Simulation summary

tetragonal HfCu in No. 129 was studied in DFT-r2SCAN, where its volume equals 16.6 Å3/atom.

FeTi2O5 in Cmcm was studied in r2SCAN+U, where its E_f(V_O) at the surface equals 4.90 eV.

Within the study of a defect (r2SCAN, against HSE06's band edges), the point defect Mn_Si in moissanite-6H (carborundum) is found to have a ΔHf of the defect at EF = E_VBM + Eg/2 in its most favorable growth limit of 2.53 eV.

Nowotny–Juza lithium zinc phosphide was studied in DFT-r2SCAN, where its total magnetic moment per atom equals 0.00 μ_B/atom.